{"compound": "bare RuAl(110)", "system": "surface Ru atom (bonded to 6 Al and 4 Ru, and to Cl of the adsorbate; 0.1 Å above the adsorbate-free surface's top heavy atom; one of 5 alike) beside reacted TiCl4 (split into Cl3Ti (on Al and Ru) and Cl (on Al and Ru)), coverage 1.00 per nm²", "method": "PBEsol ΔSCF on r2SCAN+rVV10 geometries", "remark": "its lab check passed, but had no case like this; its calibration, in a metal, may not carry over; other products may be lower", "EB(Ru 3d5/2) (EF = 0, calibrated to one experimental line) [eV]": 278.67}
{"compound": "CF2 over a complete fcc-hollow H adlayer on Ru(0001)", "system": "not dissociated, surface concentration 0.99E14 cm-2", "method": "r2SCAN+rVV10", "remark": "at best metastable, as a reacted form is lower in r2SCAN+rVV10; a bond of the surface opens", "d_min(C_ads-Ru_surf) [Å]": 2.04, "largest C-F bond length change upon adsorption [Å]": 0.066}
{"compound": "low-density amorphous structure of InGaZnO4 at 4.75 grams per cubic centimetre", "system": "In atom (with a share of the trapped electrons; neighbours O at 2.15, 2.22 and 2.36 Å; nearest metal Zn at 2.72 Å; 3.9 Å from the defect) at interstitial H (charge -1; as a hydroxyl; nearest metals Zn at 2.5 Å, Zn at 2.5 Å, Zn at 3.2 Å, Ga at 3.6 Å and In at 3.6 Å)", "method": "r2SCAN ΔSCF", "remark": "not checked against measurements; a learned potential made the glass; metals trap two of the electrons, and in HSE06 such forms are almost never as stable as charge +1; without the cell's charged background, about 0.2 eV higher per unit of positive charge", "In 3d BE shift vs. mean In BE of the defect-free film [eV]": -0.61}
{"compound": "OH/H-terminated Si(100)-(2×1) (one of each per dimer, all OH on the same side of the dimer row)", "system": "reaction O-H* + SiCl4 → O-SiCl3* + HCl (first ligand exchange), 1.18 nm² supercell", "method": "HSE06-D3(BJ)//r2SCAN+rVV10", "remark": "its k-points omit Γ, so the gap may be too wide", "calculated electronic gap of the thin slab model with its surface states prior to the reaction step [eV]": 1.99, "slab HOMO energy vs. vacuum before reaction [eV]": -5.25, "pre-reaction slab LUMO (vs. vacuum) [eV]": -3.26, "calculated thin-slab band gap including surface states at the transition state [eV]": 1.99, "calculated post-reaction bandgap of the thin slab with surface states included and any volatile product desorbed [eV]": 2.00, "vacuum-aligned highest occupied eigenvalue of the slab in the final state without any gas-phase product [eV]": -5.44}
{"compound": "(101)-oriented alpha-cristobalite SiO2 with 4.9 Q3 Si-OH surface sites per nm²", "system": "band of the symmetric C-H stretch of CH3 bonded to N (2 modes per cell) at the reacting site after the step O-Hf(C5H5)(NMe2)2* → O-HfH(C5H5)(NMe2)* + MeN=CH2 (earlier: HfCp(NMe2)3 binds at O-H and loses NMe2 as HNMe2), cell area 1.6 nm²", "method": "GGA-PBEsol", "remark": "the product may have lower forms", "bond length averaged over the stretching bonds [Å]": 1.109}
{"compound": "the aqueous reaction Si(CH3)3(OSiH3) + H2SO4 → Si(CH3)3(OS(O)2(OH)) + SiH3(OH)", "system": "undissociated molecules at 1 mol/L in pure water, no explicit solvent", "method": "PBE0-D3(BJ)/SMD//B3LYP-D4", "remark": "checked against only a few measurements", "reaction free energy at 25 °C [kJ mol⁻¹]": -3.1}
{"compound": "diamond-cubic Ge", "system": "F at an interstitial site complexed with a Ge vacancy, at the measured lattice, charge -2, spin 1/2, about C1 symmetry, nucleus: Ge with 4 Ge at 2.46 to 2.54 Å, 5.61 Å from the atom with the most spin", "method": "r2SCAN on HSE06 geometries", "remark": "probably depends on the cell's size; sensitive to the k-mesh", "site spin magnetisation (Voronoi-cell integration) [electrons]": 0.061}
{"compound": "c-BN", "system": "Si at an interstitial site, zero net charge", "method": "r2SCAN + T-matrix and Boltzmann transport", "remark": "this method missed its lab check", "phononic thermal conductivity at 300 K with 1 × 10¹⁷ defects per cubic centimeter [W/(m K)]": 810, "κL at 300 K with 1 × 10¹⁸ defects/cm³ [W/(m K)]": 775, "phonon contribution to the thermal conductivity at 300 K with 1 × 10¹⁹ defects per cm³ [W/(m K)]": 577, "phonon thermal conductivity at 300 K and a defect density of 1 × 10²⁰ cm⁻³ [W/(m K)]": 234}
{"compound": "clean tungsten (110) surface", "system": "bis(ethylbenzene)molybdenum adsorbed on a full inhibitor layer of acetic acid (bound by AcOH → C2H3O2* + ½ H2; 7.4 per nm²), less one molecule per cell,, 1.48 nm² supercell", "method": "rev-vdW-DF2//r2SCAN+rVV10", "remark": "not checked against measurements", "molecular adsorption energy (negative if bound) [eV]": -0.52}
{"compound": "junction of (001)-oriented rock-salt TiC with (111)-oriented face-centered cubic copper", "system": "stack given from the bottom upwards, 3:5 matched surface cells, coherency strain up to 1.3%, azimuthal misorientation 14° between successive crystals' close-packed rows", "method": "GGA-PBEsol", "remark": "the same calculation in r2SCAN missed its lab check; an idealized interface", "work of adhesion Wad of the TiC (lower)/Cu (upper) interface [J/m^2]": 2.18}
{"compound": "α-Al2O3", "space_group": "R-3c", "system": "Cd on Al's site, charge -1", "method": "r²SCAN", "Cd displacement from the ideal lattice site [Å]": 0.30}
{"compound": "gas-phase dissociative electron attachment e⁻ + In(iPr)2 → In(iPr) + iPr⁻", "method": "B2GP-PLYP-D3(BJ)//ωB97X-D3(BJ)", "remark": "not checked against measurements", "thermodynamic threshold (T = 0 K) [eV]": 1.06}
{"compound": "cyclo[CCHCHCHCH] adsorbed on Al/Sc-terminated Al3Sc(111) precovered with 10.3 N per nm²", "system": "surface cell area 1.16 nm²", "method": "rev-vdW-DF2", "remark": "this method missed its lab check on clean surfaces; the surface itself rearranges; may include a further rebuilding of the surface", "formation energy referenced to gas-phase CH4 and H2 [eV]": 4.10, "ΔE_ads relative to the clean surface (positive = weaker adsorption) [eV]": -0.79}
{"compound": "an isolated pair of neutral Li and Pb atoms", "system": "lowest electronic state found, the interaction energy over the bare nuclei's repulsion", "method": "scalar-relativistic r2SCAN", "remark": "not checked against measurements", "screening function χ at an internuclear separation of 0.4 Å": 0.0900, "screening function χ at an internuclear separation of 0.45 Å": 0.0734, "screening function χ at an internuclear separation of 0.5 Å": 0.0607, "screening function χ at an internuclear separation of 0.6 Å": 0.0429}
{"compound": "isolated system of one neutral iodine atom and one neutral rhenium atom", "system": "lowest electronic state found, relative to the separated-atom limit", "method": "scalar-relativistic PBE0", "remark": "not checked against measurements; lacks spin-orbit coupling, which matters here", "interaction potential at an internuclear distance of 1.2 Å [eV]": 135.1, "interaction potential at an internuclear distance of 1.3 Å [eV]": 89.97, "interaction potential at an internuclear distance of 1.4 Å [eV]": 59.23, "interaction potential at an internuclear distance of 1.5 Å [eV]": 38.78, "interaction potential at an internuclear distance of 1.6 Å [eV]": 24.96, "interaction potential at an internuclear distance of 1.8 Å [eV]": 8.880}
{"compound": "gaseous W(CO)5(OH2)", "system": "name: aquapentacarbonyltungsten", "method": "B2GP-PLYP-D3(BJ)//ωB97X-D3(BJ)", "remark": "not checked against measurements", "ionisation energy (vertical) [eV]": 7.89, "adiabatic ionization energy (AIE) [eV]": 7.67, "vertical EA [eV]": 0.97, "AEA (anion consists of loosely bound fragments) [eV]": 1.46, "VDE of the anionic complex of weakly interacting fragments [eV]": 2.60}